Relaxed structures from a DFT study of these cases:
- an N vacancy with added 2 H near the interface of Al2O3 on GaN(0001)
- an N vacancy near the interface of Al2O3 on GaN(0001)

They can include metastable forms and reference structures, such as a clean host or a free molecule. Learned potentials proposed many of the starting structures, and made any amorphous part.

A periodic cell (Al52Ga75H6N74O79, charge +5), relaxed in r2SCAN:
286
Lattice="11.4785 0 0 -0.4415 11.47 0 -0.3313 -0.3754 23.6772" pbc="T T T"
O 7.891 5.473 0.022
N 0.764 10.087 0.038
N 6.96 8.57 0.123
N 6.529 0.185 0.218
N 0.307 1.66 0.202
N 8.695 2.483 0.219
N 2.461 3.946 0.16
N 4.752 6.299 0.223
N 3.89 9.375 0.222
N 1.674 7.05 0.255
N 10.035 7.838 0.278
N 9.123 10.875 0.276
Ga 5.118 1.466 0.667
Ga 7.257 3.708 0.703
Ga 2.112 2.141 0.782
Ga 10.516 2.996 0.799
Ga 4.242 4.506 0.788
Ga 1.177 5.242 0.806
Ga 9.668 6.027 0.807
Ga 6.484 6.854 0.84
Ga 2.513 10.623 0.777
Ga 10.932 11.318 0.826
Ga 8.274 0.658 0.934
Ga 3.446 7.598 0.873
Ga 0.339 8.365 0.857
Ga 8.68 9.085 0.904
Ga 5.647 9.842 0.858
N 5.17 1.459 2.64
N 7.365 3.749 2.636
N 2.09 2.194 2.714
N 10.489 2.985 2.719
N 4.287 4.498 2.716
N 1.194 5.272 2.732
N 9.601 6.014 2.72
N 6.528 6.801 2.742
N 2.524 10.632 2.724
N 8.27 0.693 2.819
N 3.419 7.572 2.786
N 0.34 8.339 2.776
N 8.71 9.095 2.813
N 5.637 9.865 2.775
N 10.931 11.376 2.755
Ga 6.481 0.197 3.403
Ga 3.421 0.939 3.378
Ga 0.331 1.692 3.398
Ga 8.713 2.495 3.384
Ga 5.611 3.222 3.357
Ga 2.518 3.982 3.38
Ga 10.928 4.754 3.418
Ga 7.834 5.511 3.372
Ga 4.742 6.284 3.391
Ga 1.651 7.052 3.423
Ga 10.049 7.816 3.412
Ga 6.952 8.595 3.446
Ga 3.853 9.37 3.407
Ga 0.78 10.121 3.433
Ga 9.173 10.882 3.443
N 6.502 0.199 5.336
N 3.42 0.952 5.324
N 0.333 1.706 5.338
N 8.726 2.49 5.321
N 5.634 3.239 5.297
N 2.528 4.002 5.326
N 10.931 4.765 5.35
N 7.842 5.531 5.303
N 4.75 6.306 5.326
N 10.054 7.822 5.348
N 3.856 9.374 5.345
N 1.652 7.057 5.36
N 6.956 8.606 5.368
N 0.774 10.122 5.367
N 9.176 10.895 5.371
Ga 4.304 4.515 5.942
Ga 11.382 -0.071 6.022
Ga 8.278 0.699 5.977
Ga 5.178 1.465 5.977
Ga 2.094 2.218 5.988
Ga 10.495 2.978 5.993
Ga 7.398 3.756 5.963
Ga 1.216 5.278 6.007
Ga 9.602 6.042 5.979
Ga 6.524 6.811 5.964
Ga 3.421 7.586 5.976
Ga 0.336 8.339 6.014
Ga 8.738 9.107 6
Ga 5.621 9.887 5.988
Ga 2.534 10.645 6
N 8.29 0.696 7.926
N 5.176 1.476 7.924
N 10.511 2.974 7.946
N 7.414 3.764 7.905
N 4.312 4.533 7.884
N 9.603 6.049 7.919
N 6.539 6.836 7.901
N 3.422 7.605 7.928
N 8.76 9.118 7.944
N 5.624 9.905 7.933
N -0.078 -0.071 7.976
N 2.094 2.224 7.951
N 1.214 5.284 7.975
N 0.345 8.346 7.971
N 2.526 10.655 7.951
Ga 8.733 2.477 8.547
Ga 5.641 3.265 8.51
Ga 2.569 4.003 8.543
Ga 4.768 6.326 8.491
Ga 6.974 8.637 8.522
Ga 6.518 0.223 8.565
Ga 3.421 0.957 8.582
Ga 0.341 1.699 8.627
Ga 10.896 4.773 8.57
Ga 7.842 5.552 8.555
Ga 1.672 7.08 8.588
Ga 10.059 7.815 8.59
Ga 3.857 9.397 8.564
Ga 0.787 10.119 8.64
Ga 9.187 10.909 8.591
N 4.784 6.353 10.418
N 6.503 0.272 10.529
N 8.743 2.484 10.49
N 5.652 3.289 10.45
N 2.604 4.003 10.523
N 10.869 4.774 10.54
N 7.821 5.562 10.516
N 10.067 7.793 10.546
N 6.988 8.691 10.458
N 3.846 9.434 10.53
N 9.214 10.929 10.548
N 3.412 0.968 10.565
N 0.347 1.681 10.641
N 1.694 7.059 10.593
N 0.807 10.086 10.64
Ga 1.21 5.235 10.983
Ga 5.175 1.549 11.105
Ga 10.472 2.973 11.133
Ga 7.419 3.76 11.054
Ga 4.385 4.59 11.05
Ga 6.523 6.892 11.058
Ga 3.493 7.624 11.072
Ga 8.77 9.146 11.084
Ga 5.647 9.944 11.064
Ga 8.292 0.711 11.197
Ga 2.114 2.246 11.163
Ga 9.541 6.05 11.247
Ga 0.333 8.289 11.232
Ga 2.542 10.683 11.234
Ga -0.087 -0.135 11.312
H 8.327 0.721 12.741
O 1.026 4.979 12.825
O 6.637 7.37 12.838
O 4.843 2.028 12.928
O 7.391 3.432 12.912
O 4.784 4.794 12.919
O 3.944 7.569 12.867
O 9.069 9.037 12.929
O 5.409 9.99 12.913
O 1.952 2.349 13.113
O 10.463 2.973 13.095
O 9.069 6.145 13.121
O 0.231 7.986 13.154
O -0.293 10.86 13.171
O 2.606 11.143 13.292
Al 5.722 3.424 13.732
Al 0.643 3.462 13.721
Al 8.186 7.699 13.65
Al 4.047 6.112 13.842
Al 0.821 6.442 13.792
Al 5.378 8.337 13.799
Al 8.809 2.896 13.901
Al 10.535 9.288 14.045
Al 4.231 10.74 13.972
Al 3.438 2.029 14.075
Al 1.447 -0.159 14.378
O 2.413 6.258 14.599
O 8.61 1.362 14.855
O -0.263 5.678 14.927
Al 9.406 5.758 14.868
O 6.951 8.591 14.881
O 5.259 0.576 15.036
O 4.214 3.396 14.972
O 5.108 6.793 15.041
O 4.288 9.335 15.005
O 9.553 7.668 15.071
O 9.13 4.007 15.235
O 0.244 0.958 15.347
O 6.7 3.005 15.258
O 0.688 9.814 15.314
O 9.394 10.236 15.309
Al 10.032 0.485 15.497
O 2.715 1.069 15.535
O 1.056 3.501 15.455
Al 6.903 1.189 15.604
O 7.607 5.91 15.728
Al 7.885 9.619 15.993
Al 6.494 7.262 16.132
Al 7.541 4.213 16.324
Al 2.506 6.432 16.312
Al 1.247 1.981 16.463
Al 0.057 4.822 16.453
Al 4.351 0.878 16.634
Al 4.487 3.853 16.649
O 7.076 11.069 16.58
Al 4.022 9.079 16.684
O 2.474 8.143 16.785
Al 9.598 7.559 16.886
Al 0.991 9.203 16.919
O 3.56 5.282 17.116
O 9.943 5.82 17.081
O 7.959 8.218 17.113
O 9.825 0.976 17.205
O 6.035 1.461 17.231
O 1.226 5.782 17.333
O 6.011 4.409 17.424
O 5.285 7.978 17.358
O 3.895 10.71 17.424
O 3.749 2.431 17.47
O -0.147 3.401 17.536
O 10.866 8.658 17.453
Al 9.786 2.629 17.762
O 8.544 3.8 17.815
Al 6.967 0.348 18.12
O 1.268 1.504 18.288
O 1.589 9.871 18.503
Al 2.633 5.393 18.701
Al 9.161 5.383 18.712
Al 9.794 0.199 18.81
O 8.617 10.009 19.023
Al 5.009 7.571 19.074
Al 10.247 9.096 19.123
Al 1.486 -0.032 19.243
O 8.163 1.106 19.198
Al 3.481 2.378 19.248
Al 5.88 4.64 19.196
O 9.699 7.176 19.203
O 5.805 10.665 19.219
O -0.655 10.867 19.188
Al 0.451 3.187 19.297
O 2.218 3.751 19.265
Al 3.994 10.573 19.335
O 4.518 5.896 19.394
O 3.705 8.742 19.391
O 3.364 0.574 19.521
O 10.344 2.157 19.469
O 1.7 6.616 19.642
O 10.683 4.817 19.697
O 7.581 5.143 19.722
Al 1.935 8.426 19.713
Al 7.093 9.581 19.74
O 5.071 3.141 19.885
Al -0.145 6.629 19.888
O 6.47 7.986 19.924
O 0.139 8.477 20.111
Al 8.957 1.974 20.53
O 1.51 -0.278 21.115
O 0.549 3.394 21.251
O 3.928 10.613 21.307
O 3.246 2.197 21.409
O 8.832 3.632 21.543
Al 7.57 5.235 21.547
O 2.025 8.68 21.517
O 7.287 9.739 21.506
O 9.284 0.698 21.598
O 3.385 4.673 21.641
O 5.863 4.897 21.611
O 10.852 6.341 21.625
Al 3.098 0.392 21.698
Al 4.76 3.365 21.677
Al 10.739 4.54 21.716
O 4.799 7.678 21.739
O 9.993 9.282 21.678
O 8.034 6.92 21.76
Al 0.439 9.593 21.776
Al 6.623 8.095 21.865
Al 2.136 3.501 21.994
Al 4.468 5.969 22.047
Al 9.651 7.553 22.133
Al 3.639 9.025 22.062
Al 8.75 10.52 22.126
H 8.757 3.309 22.482
H 6.259 -0.264 22.878
H -0.044 1.257 22.858
H 1.33 6.743 22.914
H 8.421 1.703 22.957
N 5.217 2.886 23.538
N 3.058 0.509 23.644
N 10.57 4.376 23.648

A periodic cell (Al52Ga75H4N74O79, charge +3), relaxed in HSE06:
284
Lattice="11.4785 0 0 -0.4415 11.47 0 -0.3313 -0.3754 23.6772" pbc="T T T"
N 0.771 10.078 0.043
N 10.893 4.78 0.1
N 6.964 8.55 0.138
N 6.513 0.169 0.201
N 0.302 1.675 0.195
N 2.463 3.963 0.171
N 3.891 9.354 0.219
N 9.138 10.884 0.238
O 7.849 5.52 0.272
N 4.774 6.287 0.255
N 1.67 7.042 0.276
N 10.026 7.82 0.302
Ga 5.127 1.472 0.643
Ga 7.35 3.663 0.623
Ga 10.393 2.974 0.73
Ga 8.292 0.763 0.781
Ga 2.104 2.151 0.763
Ga 4.267 4.485 0.783
Ga 1.17 5.234 0.845
Ga 5.658 9.837 0.844
Ga 2.522 10.62 0.762
Ga 10.935 11.331 0.806
Ga 9.619 6.024 0.877
Ga 6.521 6.82 0.878
Ga 3.455 7.58 0.875
Ga 0.332 8.359 0.861
Ga 8.678 9.106 0.891
N 5.166 1.459 2.631
N 7.364 3.736 2.632
N 8.272 0.699 2.735
N 2.09 2.196 2.708
N 10.478 2.981 2.701
N 4.29 4.496 2.724
N 2.525 10.63 2.719
N 10.933 11.378 2.743
N 1.2 5.272 2.769
N 9.601 6.026 2.788
N 6.52 6.81 2.789
N 3.416 7.571 2.795
N 0.337 8.34 2.786
N 8.709 9.103 2.809
N 5.636 9.864 2.77
Ga 8.703 2.487 3.348
Ga 5.625 3.22 3.338
Ga 6.501 0.204 3.355
Ga 3.423 0.941 3.36
Ga 0.319 1.703 3.369
Ga 2.526 3.979 3.379
Ga 10.921 4.74 3.414
Ga 7.823 5.494 3.372
Ga 4.741 6.283 3.396
Ga 1.649 7.055 3.43
Ga 10.043 7.826 3.423
Ga 6.951 8.6 3.445
Ga 3.856 9.371 3.397
Ga 0.778 10.127 3.421
Ga 9.156 10.904 3.4
N 6.507 0.203 5.312
N 3.42 0.952 5.318
N 0.332 1.708 5.326
N 8.724 2.487 5.311
N 5.632 3.239 5.296
N 2.53 4.002 5.334
N 7.836 5.53 5.317
N 4.746 6.308 5.339
N 3.857 9.377 5.345
N 9.171 10.903 5.349
N 10.93 4.764 5.358
N 1.651 7.063 5.373
N 10.052 7.833 5.364
N 6.957 8.613 5.376
N 0.773 10.126 5.363
Ga 4.306 4.514 5.939
Ga 11.376 -0.066 6.004
Ga 8.277 0.703 5.962
Ga 5.182 1.464 5.959
Ga 2.091 2.217 5.975
Ga 10.49 2.976 5.979
Ga 7.398 3.752 5.953
Ga 1.213 5.278 6.002
Ga 9.598 6.044 5.973
Ga 6.524 6.814 5.962
Ga 3.421 7.591 5.977
Ga 0.334 8.347 6.015
Ga 8.737 9.121 5.996
Ga 5.623 9.897 5.977
Ga 2.532 10.648 5.991
N 8.289 0.698 7.923
N 5.177 1.475 7.918
N 2.092 2.226 7.945
N 10.509 2.978 7.94
N 7.411 3.767 7.905
N 4.313 4.536 7.887
N 9.6 6.056 7.922
N 6.54 6.843 7.907
N 3.423 7.611 7.934
N 8.758 9.129 7.947
N 5.623 9.913 7.932
N 2.523 10.658 7.948
N -0.082 -0.068 7.969
N 1.214 5.289 7.977
N 0.343 8.353 7.977
Ga 8.732 2.482 8.538
Ga 5.641 3.265 8.505
Ga 2.569 4.005 8.535
Ga 4.77 6.33 8.491
Ga 6.974 8.645 8.523
Ga 6.52 0.227 8.566
Ga 3.418 0.959 8.576
Ga 0.338 1.702 8.619
Ga 10.892 4.777 8.565
Ga 7.84 5.555 8.557
Ga 1.67 7.087 8.585
Ga 10.055 7.822 8.592
Ga 3.856 9.405 8.564
Ga 0.784 10.126 8.643
Ga 9.187 10.916 8.596
N 5.648 3.287 10.448
N 4.789 6.358 10.42
N 6.507 0.278 10.539
N 8.744 2.494 10.478
N 2.606 4.008 10.513
N 10.865 4.783 10.537
N 7.817 5.564 10.524
N 6.99 8.702 10.463
N 3.845 9.443 10.532
N 3.405 0.971 10.557
N 0.343 1.686 10.631
N 1.694 7.066 10.59
N 10.064 7.801 10.55
N 0.806 10.092 10.646
N 9.216 10.938 10.56
Ga 4.386 4.594 11.048
Ga 1.21 5.24 10.969
Ga 5.164 1.549 11.104
Ga 10.471 2.98 11.132
Ga 7.415 3.757 11.059
Ga 6.528 6.903 11.071
Ga 3.495 7.63 11.069
Ga 8.773 9.154 11.101
Ga 5.644 9.949 11.075
Ga 8.298 0.731 11.197
Ga 2.107 2.253 11.158
Ga 0.331 8.294 11.242
Ga -0.081 -0.126 11.331
Ga 9.536 6.059 11.262
Ga 2.54 10.691 11.257
H 8.367 0.796 12.756
O 1.034 4.976 12.802
O 6.658 7.401 12.844
O 4.815 2 12.928
O 7.375 3.381 12.902
O 4.794 4.788 12.916
O 3.963 7.569 12.857
O 9.083 9.059 12.946
O 5.402 9.998 12.922
O 1.925 2.357 13.098
O 10.455 2.964 13.082
O 9.078 6.176 13.129
O 0.233 7.979 13.153
O -0.272 10.884 13.185
O 2.614 11.133 13.273
Al 5.706 3.384 13.728
Al 0.619 3.48 13.722
Al 8.207 7.719 13.678
Al 4.061 6.116 13.835
Al 0.811 6.429 13.78
Al 5.385 8.345 13.812
Al 8.802 2.843 13.907
Al 4.226 10.748 13.988
Al 3.398 2.018 14.071
Al 10.539 9.323 14.084
Al 1.428 -0.13 14.433
O 2.416 6.255 14.571
O 4.188 3.387 14.937
O -0.257 5.603 14.881
Al 9.41 5.77 14.901
O 6.954 8.609 14.897
O 8.636 1.366 14.966
O 5.114 6.812 15.027
O 4.282 9.339 15.014
O 5.276 0.56 15.069
O 9.559 7.677 15.091
O 6.676 2.968 15.242
O 9.076 4.025 15.166
O 0.686 9.799 15.296
O 1.036 3.457 15.449
O 9.385 10.242 15.352
O 0.187 0.908 15.481
O 2.682 1.036 15.485
Al 9.982 0.464 15.745
Al 6.915 1.17 15.665
O 7.58 5.914 15.736
Al 7.878 9.628 16.032
Al 6.495 7.271 16.137
Al 7.535 4.194 16.279
Al 2.469 6.404 16.288
Al 0.024 4.744 16.437
Al 1.183 1.974 16.533
Al 4.46 3.827 16.611
O 7.099 11.082 16.638
Al 4.39 0.848 16.664
Al 4.017 9.064 16.693
O 2.468 8.118 16.759
O 9.917 5.798 16.949
Al 9.594 7.559 16.938
Al 0.999 9.195 16.903
O 3.527 5.251 17.081
O 7.946 8.225 17.127
O 6.07 1.441 17.28
O 1.19 5.742 17.283
O 3.758 2.402 17.428
O 5.98 4.374 17.354
O 5.277 7.966 17.36
O 10.87 8.691 17.414
O 3.9 10.688 17.445
O 9.739 0.9 17.469
O -0.159 3.267 17.524
O 8.561 3.784 17.747
Al 9.739 2.562 17.96
Al 7.099 0.443 18.226
O 1.458 1.429 18.263
O 1.599 9.831 18.486
Al 9.147 5.371 18.584
Al 2.627 5.391 18.68
O 9.686 7.188 19.035
Al 5.814 4.614 19.11
Al 5.008 7.56 19.078
Al 10.271 9.156 19.073
O 8.639 10.046 19.131
Al 1.525 -0.073 19.239
Al 3.339 2.333 19.18
O 2.148 3.769 19.248
O 5.863 10.703 19.24
O -0.611 10.877 19.192
Al 9.814 0.286 19.293
O 4.49 5.888 19.335
O 8.121 1.311 19.42
Al 0.336 3.423 19.384
O 10.737 4.914 19.426
O 3.718 8.741 19.402
Al 4.057 10.568 19.363
O 7.502 5.225 19.514
O 3.417 0.542 19.581
O 10.373 2.251 19.642
O 1.687 6.624 19.579
Al 1.931 8.414 19.698
O 4.968 3.153 19.831
Al -0.182 6.623 19.822
Al 7.104 9.573 19.768
O 6.457 7.991 19.934
O 0.12 8.453 20.075
Al 8.978 2.088 20.884
O 1.541 -0.333 21.113
O 9.597 0.457 21.239
O 0.507 3.608 21.295
Al 7.646 5.172 21.289
O 3.946 10.576 21.331
O 3.166 2.209 21.405
O 8.933 3.861 21.399
O 2.019 8.631 21.506
O 7.31 9.694 21.535
Al 4.745 3.343 21.635
O 3.422 4.682 21.65
O 5.935 4.854 21.585
O 10.767 6.288 21.55
Al 3.109 0.384 21.678
O 8.02 6.845 21.747
O 4.81 7.635 21.747
O 10.027 9.189 21.712
Al 0.445 9.554 21.778
Al 10.587 4.533 21.914
Al 6.634 8.051 21.882
Al 2.121 3.56 22.002
Al 4.549 5.925 22.093
Al 3.636 8.983 22.056
Al 8.81 10.448 22.096
Al 9.627 7.492 22.159
H 6.205 -0.282 22.862
H -0.035 1.239 22.855
H 1.331 6.719 22.937
N 5.212 2.883 23.522
N 3.057 0.508 23.638
N 8.364 2.088 23.671
